Computed values

| crystal | system | theory | remark | In 1s XPS binding energy shift (initial-state approximation) referenced to the mean of all In sites in the defect-free film [eV] | initial-state In 1s core-level shift (CLS) from the same atom's binding energy in the pristine structure [eV] |
|---|---|---|---|---|---|
| amorphous InZnO_x (In/Zn = 2/1) | In atom (with a share of the trapped electrons; neighbours O at 2.14, 2.15, 2.18 and 2.39 Å; nearest metal In at 2.98 Å; 2.41 Å from the defect) at interstitial H (charge -1; as a hydroxyl; nearest metals In at 2.4 Å, In at 2.5 Å, Zn at 2.6 Å, In at 2.7 Å and In at 2.8 Å) | DFT (r2SCAN) | not checked against measurements; a learned potential made the glass; it may ionize in a larger cell; metals trap two of the electrons, and in HSE06 such forms are almost never as stable as charge +1; includes a lasting rearrangement of the glass; without the cell's charged background, about 0.2 eV higher per unit of positive charge; with the core hole its sign may differ | 0.46 | 0.62 |
| amorphous In-Ga-Zn-O (In:Ga:Zn = 4:1:1) | In atom (bonded to 5 O; 3.50 Å from the defect) at an O vacancy with one H 3.6 Å away (charge -1; as H on metal; the missing O was bonded to 2 In, 1 Ga and 1 Zn; the metals nearest to the vacant site are Zn at 1.8 Å, In at 1.8 Å, Zn at 2.5 Å, In at 2.7 Å and In at 3.5 Å) | DFT (r2SCAN) | not checked against measurements; a learned potential made the glass; it may ionize in a larger cell; metals trap two of the electrons, and in HSE06 such forms are almost never as stable as charge +1; without the cell's charged background, about 0.2 eV higher per unit of positive charge; with the core hole its sign may differ | 0.11 | 0.14 |
| amorphous In-Ga-Zn oxide (In:Ga:Zn = 10:1:1) | In atom (bonded to 5 O; 3.03 Å from the defect) at interstitial H (charge +1; as a hydroxyl; nearest metals Zn at 2.5 Å, In at 2.8 Å, In at 2.9 Å, In at 2.9 Å and In at 3.0 Å) | DFT (r2SCAN) | not checked against measurements; a learned potential made the glass; without the cell's charged background, about 0.2 eV higher per unit of positive charge; with the core hole its sign may differ | -0.07 | 0.26 |
| amorphous In₂O₃ (a-In₂O₃) | In atom (with a share of the trapped electrons; neighbours O at 2.16, 2.18, 2.19, 2.25 and 2.53 Å; nearest metal In at 2.85 Å; 3.92 Å from the defect) at interstitial H (charge -1; as a hydroxyl; nearest metals In at 2.6 Å, In at 2.7 Å, In at 2.8 Å, In at 3.5 Å and In at 3.6 Å) | DFT (r2SCAN) | not checked against measurements; a learned potential made the glass; the structure isn't a minimum in HSE06; it may ionize in a larger cell; metals trap two of the electrons, and in HSE06 such forms are almost never as stable as charge +1; includes a lasting rearrangement of the glass; without the cell's charged background, about 0.2 eV higher per unit of positive charge; with the core hole its sign may differ | 0.49 | 0.50 |
| amorphous InZnO_x (In/Zn = 5/1) | In atom (neighbours O at 2.04, 2.11, 2.31 and 2.39 Å; H at 1.78 Å; nearest metal In at 3.23 Å; 1.78 Å from the defect) at an O vacancy holding one H (charge +1; as H on metal; the missing O was bonded to 3 In; nearest metals In at 2.1 Å, In at 2.3 Å, In at 2.4 Å, Zn at 3.1 Å and In at 3.8 Å) | DFT (r2SCAN) | not checked against measurements; a learned potential made the glass; without the cell's charged background, about 0.2 eV higher per unit of positive charge; with the core hole its sign may differ | 0.62 | 0.43 |
| amorphous In-Ga oxide (In:Ga = 1:1) | In atom (bonded to 6 O; 3.56 Å from the defect) at an O vacancy holding one H (charge -1; as H on metal; the missing O was bonded to 1 In and 3 Ga; nearest metals In at 1.5 Å, Ga at 1.7 Å, Ga at 2.1 Å, Ga at 2.7 Å and Ga at 3.0 Å) | DFT (r2SCAN) | not checked against measurements; a learned potential made the glass; metals trap two of the electrons, and in HSE06 such forms are almost never as stable as charge +1; includes a lasting rearrangement of the glass; without the cell's charged background, about 0.2 eV higher per unit of positive charge; with the core hole its sign may differ | 0.29 | -0.02 |
| amorphous In-Ga-Zn-O (In:Ga:Zn = 3:2:1) | In atom (bonded to 5 O and 1 H; to 6 O without the defect; 2.20 Å from the defect) at an O vacancy holding one H (charge -1; as H on metal; the missing O was bonded to 2 In, 1 Ga and 1 Zn; nearest metals Zn at 1.8 Å, Ga at 2.0 Å, In at 2.2 Å, In at 2.6 Å and In at 3.3 Å) | DFT (r2SCAN) | not checked against measurements; a learned potential made the glass; it may ionize in a larger cell; metals trap two of the electrons, and in HSE06 such forms are almost never as stable as charge +1; includes a lasting rearrangement of the glass; without the cell's charged background, about 0.2 eV higher per unit of positive charge; with the core hole its sign may differ | 0.74 | 0.36 |
| amorphous InGaO_x (In/Ga = 2/1) | In atom (bonded to 5 O and 1 H; to 6 O without the defect; 2.27 Å from the defect) at an O vacancy holding one H (charge -1; as H on metal; the missing O was bonded to 2 In and 1 Ga; nearest metals Ga at 1.9 Å, In at 2.2 Å, In at 2.3 Å, In at 3.0 Å and In at 3.6 Å) | DFT (r2SCAN) | not checked against measurements; a learned potential made the glass; it may ionize in a larger cell; metals trap two of the electrons, and in HSE06 such forms are almost never as stable as charge +1; includes a lasting rearrangement of the glass; without the cell's charged background, about 0.2 eV higher per unit of positive charge; with the core hole its sign may differ | 0.37 | 0.17 |
| amorphous In-Ga-Zn-O (In:Ga:Zn = 5:1:6) | In atom (bonded to 5 O; 3.89 Å from the defect) at interstitial H (charge -1; as a hydroxyl; nearest metals Zn at 2.6 Å, In at 2.7 Å, Ga at 2.8 Å, Zn at 2.8 Å and In at 2.8 Å) | DFT (r2SCAN) | not checked against measurements; a learned potential made the glass; it may ionize in a larger cell; metals trap two of the electrons, and in HSE06 such forms are almost never as stable as charge +1; without the cell's charged background, about 0.2 eV higher per unit of positive charge; with the core hole its sign may differ | 0.00 | 0.01 |
| amorphous InGaO_x (In/Ga = 1/2) | In atom (with a share of the trapped electrons; neighbours O at 2.14, 2.15, 2.18 and 2.32 Å; nearest metal Ga at 2.68 Å; 4.67 Å from the defect) at an O vacancy holding one H (charge -1; as H on metal; the missing O was bonded to 3 Ga; nearest metals Ga at 2.0 Å, Ga at 2.0 Å, Ga at 2.6 Å, In at 3.2 Å and Ga at 3.3 Å) | DFT (r2SCAN) | not checked against measurements; a learned potential made the glass; metals trap two of the electrons, and in HSE06 such forms are almost never as stable as charge +1; without the cell's charged background, about 0.2 eV higher per unit of positive charge; with the core hole its sign may differ | -0.17 | 0.10 |
| amorphous In-Ga-Zn-O (In:Ga:Zn = 2:1:3) | In atom (bonded to 7 O; to 6 O without the defect; 3.81 Å from the defect) at an O vacancy holding two H (charge 0; as two H on metals; the missing O was bonded to 1 Ga and 3 Zn; nearest metals Zn at 1.9 Å, Zn at 2.0 Å, Zn at 2.5 Å, Ga at 3.2 Å and Zn at 3.3 Å) | DFT (r2SCAN) | not checked against measurements; a learned potential made the glass; with the core hole its sign may differ | 0.38 | 0.19 |
| amorphous InGaO_x (In/Ga = 3/1) | In atom (bonded to 5 O; 3.55 Å from the defect) at an O vacancy (charge +2; the missing O was bonded to 4 In; nearest metals In at 2.1 Å, In at 2.2 Å, In at 2.4 Å, In at 2.6 Å and In at 3.5 Å) | DFT (r2SCAN) | not checked against measurements; a learned potential made the glass; the structure isn't a minimum in HSE06; without the cell's charged background, about 0.2 eV higher per unit of positive charge; with the core hole its sign may differ | 0.23 | -0.15 |
| amorphous In-Ga-Zn-O (In:Ga:Zn = 4:2:3) | In atom (bonded to 5 O; to 6 O without the defect; 2.45 Å from the defect) at an O vacancy (charge 0; the missing O was bonded to 1 In, 1 Ga and 1 Zn; nearest metals Ga at 1.7 Å, Zn at 1.9 Å, In at 2.4 Å, Zn at 3.0 Å and Zn at 3.5 Å) | DFT (r2SCAN) | not checked against measurements; a learned potential made the glass; with the core hole its sign may differ | 0.58 | 0.35 |
| amorphous In-Ga-Zn oxide (In:Ga:Zn = 3:1:2) | In atom (bonded to 5 O; 2.77 Å from the defect) at interstitial H (charge -1; as a hydroxyl; nearest metals Ga at 2.3 Å, In at 2.6 Å, In at 2.8 Å, In at 2.8 Å and Ga at 3.0 Å) | DFT (r2SCAN) | not checked against measurements; a learned potential made the glass; it may ionize in a larger cell; metals trap two of the electrons, and in HSE06 such forms are almost never as stable as charge +1; without the cell's charged background, about 0.2 eV higher per unit of positive charge; with the core hole its sign may differ | 0.60 | -0.06 |
| amorphous In-Ga-Zn-O (In:Ga:Zn = 2:3:1) | In atom (with a share of the trapped electrons; neighbours O at 2.12, 2.19, 2.21 and 2.49 Å; nearest metal In at 2.70 Å; 3.76 Å from the defect) at interstitial H (charge -1; as a hydroxyl; nearest metals Ga at 2.4 Å, Ga at 2.5 Å, In at 2.6 Å, Ga at 2.8 Å and In at 3.2 Å) | DFT (r2SCAN) | not checked against measurements; a learned potential made the glass; the structure isn't a minimum in HSE06; metals trap two of the electrons, and in HSE06 such forms are almost never as stable as charge +1; without the cell's charged background, about 0.2 eV higher per unit of positive charge; with the core hole its sign may differ | 0.33 | -0.13 |
| amorphous InZnO_x (In/Zn = 1/2) | In atom (bonded to 6 O; 2.18 Å from the defect) at an O vacancy holding one H (charge +1; as H on metal; the missing O was bonded to 2 In and 2 Zn; nearest metals Zn at 1.9 Å, In at 2.1 Å, In at 2.2 Å, Zn at 2.7 Å and Zn at 3.4 Å) | DFT (r2SCAN) | not checked against measurements; a learned potential made the glass; includes a lasting rearrangement of the glass; without the cell's charged background, about 0.2 eV higher per unit of positive charge; with the core hole its sign may differ | 0.31 | 0.10 |